Within r2SCAN+rVV10, Sr5P4 (Cmce) is found to have an energy of formation of -1.30 eV per atom.
Within r2SCAN+rVV10, Rb2HgSnTe4 (I-42m) is found to have a percent change of axes for 1 percent of volume (a) of 0.38 and a percent change of axes for 1 percent of volume (c) of 0.25.
Within r2SCAN + SOC, ordered W0.5Mo0.5Te2 (Cmm2) (remark: The undoped crystal's own electrons and holes change the coefficient by 10 μV/K or more up to 10¹⁹ per cm³ at 900 K, and the second set's often at heavier doping and lower temperature too. Those values hang on the gap, and on giving electrons and holes the same relaxation time. r2SCAN usually makes a gap too narrow. HSE06 gives these bands a gap of 1.07 eV) is found to have a undoped carriers of each sign (600 K) of 3.6e+16 per cm³ and a undoped carriers of each sign (900 K) of 1.3e+18 per cm³.
MnIn2F8 (C2/m) was studied in r2SCAN+U, where its vibrational free energy (50 K) equals 48 meV/atom, its vibrational free energy (100 K) equals 45 meV/atom, its vibrational free energy (200 K) equals 32 meV/atom, its vibrational free energy (298 K) equals 10 meV/atom, its vibrational free energy (600 K) equals -99 meV/atom and its vibrational free energy (1000 K) equals -300 meV/atom.
Hole-type charge carriers in CsCl-type IrAl was studied in HSE06 + SOC, where its Seebeck coefficient at 300 K (doping 1e+18 per cm³) equals -3 μV/K, its Seebeck coefficient at 300 K (doping 1e+19 per cm³) equals -3 μV/K, its Seebeck coefficient at 300 K (doping 1e+20 per cm³) equals -3 μV/K and its Seebeck coefficient at 300 K (doping 1e+21 per cm³) equals -3 μV/K.
Within r2SCAN+U, CaCrF4 (I4/mcm) is found to have a vibrational free energy (50 K) of 49 meV/atom, a vibrational free energy (100 K) of 48 meV/atom, a vibrational free energy (200 K) of 36 meV/atom, a vibrational free energy (298 K) of 16 meV/atom, a vibrational free energy (600 K) of -86 meV/atom and a vibrational free energy (1000 K) of -279 meV/atom.
Within r2SCAN+rVV10, Cs2SiP2 (Ibam) is found to have a nearest neighbours (Si–P) of 2.28 Å and a nearest neighbours (Cs–P) of 3.49 Å.
Within r2SCAN, RbLa2NbO6 (C2/m) (at 600 K) is found to have a frequency below which heat is carried (50%) of 51 cm-1 and a frequency below which heat is carried (90%) of 236 cm-1.